* the gas-phase oxidative addition Ru(C2H5)Cp(CO) + HI → RuH(C2H5)CpI(CO): ωB97X-D3(BJ) (remark: a species has a lower, rearranged form) entropy change of the reaction at 298 K and 1 bar -150.6 J/(mol K), change in zero-point energy on reaction 16.6 kJ mol⁻¹
* homogeneous gas reaction InCl3 + SiH3 → InCl2 + SiH3Cl (abstraction route): ωB97X-D3(BJ) entropy change of the reaction at 298 K and 1 bar 9.2 J/(mol K), change in zero-point energy on reaction 9.4 kJ mol⁻¹
* vapor-phase conversion of Ni(PF3)3 into Ni(SiH3)2(PF3)3 via Si2H6 oxidative addition: ωB97X-D3(BJ) entropy change of the reaction at 298 K and 1 bar -208.9 J/(mol K), change in zero-point energy on reaction 12.6 kJ mol⁻¹
* reaction of TiBr4 with SiHCl3 to form Ti(SiCl3)Br3 and HBr in the gas phase: ωB97X-D3(BJ) entropy change of the reaction at 298 K and 1 bar -11.0 J/(mol K), change in zero-point energy on reaction -7.8 kJ mol⁻¹
* reaction of MoF6 with SiHCl3 to form Mo(SiCl3)F5 and HF in the gas phase: ωB97X-D3(BJ) entropy change of the reaction at 298 K and 1 bar -5.0 J/(mol K), change in zero-point energy on reaction -2.0 kJ mol⁻¹
* reaction of RhH(CO)4 with SiH4 to form Rh(SiH3)(CO)4 and H2 in the gas phase: ωB97X-D3(BJ) entropy change of the reaction at 298 K and 1 bar -24.2 J/(mol K), change in zero-point energy on reaction -9.0 kJ mol⁻¹
* gas-phase ligand exchange Pt(acac)2 + BH3 → PtH(acac) + BH2OC(CH3)(CHC(CH3)(O)), acac: acetylacetonate: ωB97X-D3(BJ) entropy change of the reaction at 298 K and 1 bar 69.9 J/(mol K), change in zero-point energy on reaction 6.8 kJ mol⁻¹
* gas-phase reaction MoOCl4 + Si(OH)2(OSiH3)2 → Mo(OSi(OH)(OSiH3)2)(OH)Cl4, second reactant: a molecular model of a geminal silanol; surface modeled: silica: ωB97X-D3(BJ) entropy change of the reaction at 298 K and 1 bar -189.6 J/(mol K), change in zero-point energy on reaction 4.6 kJ mol⁻¹